Simulation summary

Within DFT (PBE), Ir3Sn3Si4 in Im-3m is found to have a ΔE_f of -0.34 eV per atom.